Computed values

NbP [I41md], free-standing 0.66 nm thick (112) film, 6 atomic layers, unlike faces with the top one Nb-terminated, with 3.4 O atoms/nm² adsorbed in an ordered layer on the top face by r2SCAN -> geometry-optimised interlayer separation (layers 1 and 2 from the top) 0.325 Å, geometry-optimised interlayer separation (layers 2 and 3 from the top) 1.879 Å, geometry-optimised interlayer separation (layers 3 and 4 from the top) 0.346 Å
As1 Nb1 [I4₁md, No. 109], freestanding 2.95 nm thick membrane with (001) surface orientation, made, 20 atomic layers, unlike faces with the top one Nb-terminated, with 8.3 O atoms/nm² adsorbed in an ordered layer on the top face by r2SCAN -> geometry-optimised interlayer separation (layers 1 and 2 from the top) 1.201 Å, geometry-optimised interlayer separation (layers 2 and 3 from the top) 1.913 Å, geometry-optimised interlayer separation (layers 3 and 4 from the top) 0.994 Å
Cu3Al [Pmmn], free-standing 0.39 nm thick (010) film, with the a axis shorter than b, 3 atomic layers, both faces Al/Cu-terminated by r2SCAN -> geometry-optimised interlayer separation (layers 1 and 2 from the top) 1.233 Å, geometry-optimised interlayer separation (layers 2 and 3 from the top) 1.233 Å
TaN [Fm-3m], free-standing 3.08 nm thick (100) film, 14 atomic layers by r2SCAN (remark: partly reconstructed from the ideal cut) -> geometry-optimised interlayer separation (layers 1 and 2 from the top) 2.244 Å, geometry-optimised interlayer separation (layers 2 and 3 from the top) 2.267 Å, geometry-optimised interlayer separation (layers 3 and 4 from the top) 2.276 Å
Co1 Si1 [P2₁3, No. 198], freestanding 1.1 nm thick membrane with (100) surface orientation, made, 20 atomic layers, both faces Co/Si-terminated and cut 0.87 Å above the next Co/Si layer, with 5.2 Cl atoms/nm² adsorbed in an ordered layer on the top face by r2SCAN (remark: magnetic here, unlike the bulk, perhaps spuriously) -> optimized spacing between atomic layers 1 and 2 counted from the top surface (negative since the layers have crossed) -0.109 Å, geometry-optimised interlayer separation (layers 2 and 3 from the top) 0.768 Å, geometry-optimised interlayer separation (layers 3 and 4 from the top) 0.212 Å
Pd1 Si1 [Pnma, No. 62], freestanding 1.21 nm thick membrane with (010) surface orientation, made, 7 atomic layers by r2SCAN -> geometry-optimised interlayer separation (layers 1 and 2 from the top) 1.568 Å, geometry-optimised interlayer separation (layers 2 and 3 from the top) 1.729 Å, geometry-optimised interlayer separation (layers 3 and 4 from the top) 1.708 Å
Pt2 Si1 [I4/mmm, No. 139], freestanding 2.96 nm thick membrane with (101) surface orientation, made, 27 atomic layers, both faces Pt-terminated and cut 0.82 Å above the next Si layer by r2SCAN -> geometry-optimised interlayer separation (layers 1 and 2 from the top) 0.520 Å, geometry-optimised interlayer separation (layers 2 and 3 from the top) 0.922 Å, geometry-optimised interlayer separation (layers 3 and 4 from the top) 1.597 Å
C1 W1 [P6̄m2, No. 187], freestanding 1.28 nm thick membrane with (0001) surface orientation, made, 9 atomic layers, both faces W-terminated, with 6.8 Cl atoms/nm² adsorbed in an ordered layer on the top face by r2SCAN -> geometry-optimised interlayer separation (layers 1 and 2 from the top) 1.344 Å, geometry-optimised interlayer separation (layers 2 and 3 from the top) 1.457 Å, geometry-optimised interlayer separation (layers 3 and 4 from the top) 1.401 Å